Computed values

orthorhombic In2Ga [Fmmm], (010) face, film thickness 4.8 Å; PW91; work function 4.00 eV
trigonal CsKGeF6 [P3m1]; r2SCAN+D3(BJ) (remark: doubtful: it includes the strain energy of another functional's geometry); energy of mixing ΔE_mix (reference states: K2GeF6 and Cs2GeF6, both in space group P-3) 24.02 meV/atom
rhombohedral AlBAs2 [R3m], (11-20) face, film thickness 16.7 Å; PBE; valence band maximum below the vacuum level 4.65 eV
α-cristobalite GeO2 [P41212], (001) surface, 7.3 Å film; PBE; CBM depth below vacuum 5.96 eV
boron nitride, Se at the N position in a sheet, 1-in-16 replacement; LDA (remark: doubtful); CBM depth below vacuum 2.81 eV
monoclinic ordered W0.5Mo0.5S2 [C2/m], free-standing 2D crystal, thickness of 2 layers; vdW-DF-cx; CBM depth below vacuum 4.26 eV
trigonal Ti4Al2CN [P-3m1], (10-10) face, film thickness 13.0 Å; PBEsol; surface energy γ 2.83 J m⁻²
triclinic ordered Mg0.25Cd0.5Zn0.25Te0.75S0.25 [P1]; GLLB-SC; conduction-band effective mass 0.15 m_e
monoclinic ordered Hf0.25Zr0.25Ti0.5O2 [P2]; PBEsol; calculated band-gap energy 2.75 eV
Zn2STe [P3m1], (11-20) surface, 8.1 Å film; PBE; valence band maximum below the vacuum level 5.45 eV
monoclinic zinc metaphosphate [C2/c], (001) face, film thickness 9.5 Å; vdW-DF-cx; valence band maximum below the vacuum level 7.33 eV
AlB3Sb3As [R3m]; PET-OMAD-S+D3(BJ) (machine-learned potential); shear modulus (VRH average) 51.07 GPa; E_Hill 128.8 GPa; max. Γ phonon freq. (computed cell) 595.6 cm^-1; energy of mixing ΔE_mix (reference states: AlB3Sb4 and AlB3As4, both in space group P-43m) 25.22 meV/atom
rock-salt stannous selenide, (110) face, film thickness 6.4 Å; r²SCAN; work function 4.09 eV; vs experiment: SnSe (Pnma): work function = 3.9 eV
TaTiSi2, (010) surface slab, film thickness ~10 Å, plane indexed on the ordered lattice; PBEsol; DOS(EF) 0.515 states/eV per atom
orthorhombic IrRu3Rh6Ni2Al12 [Fmm2]; PBE; calculated band-gap energy 0.00 eV
rhombohedral TiNbRu4Al2 [R-3m]; r²SCAN; average DOS within approximately ±0.4 eV of the Fermi level 0.452 states/eV per atom
rhombohedral FeVO3 [R3c]; r2SCAN+rVV10; net spin moment 1.16 Bohr magnetons per atom; vs experiment: FeVO3 (phase not stated): saturation moment per atom = 0.03 μB (4.2 K, at 11 kG, weak net moment, vibrating coil magnetometer)
rhombohedral RhPt [R-3m], (11-20) face, film thickness 8.3 Å; PBE; work function 5.07 eV
cubic LiAg2Ga [Fm-3m], (110) face, film thickness 4.5 Å; PBE; calculated band-gap energy 0.00 eV
MnPtS4, free-standing 2D crystal; PBE; unit cell dimension a 3.471 Å; unit cell dimension b 5.983 Å; mean nearest-neighbour (NN) spacing 2.361 Å; vertical height h between the lowest and highest atoms 2.570 Å; average nearest-neighbor distance around S (CN = 3) 2.377 Å
monoclinic Li3Ga2AlO6 [C2/m], (100) face, film thickness 8.6 Å; LDA; surface energy γ 1.91 J m⁻²
In2Al2P3As [Cm]; r2SCAN+D3(BJ) (remark: doubtful: it includes the strain energy of another functional's geometry); formation energy from the elements -0.52 eV per atom
tetragonal RbK2TaO8 [I-4]; LDA (remark: doubtful: it includes the strain energy of another functional's geometry); formation energy from the elements -1.72 eV per atom
Cs2O [R-3m], (11-20) surface, 6.4 Å film; PBE; surface energy γ 0.17 J m⁻²